Computed values

Mg2TaO3 (P-3m1) by DFT-PBEsol => volume 9.7 Å³ per atom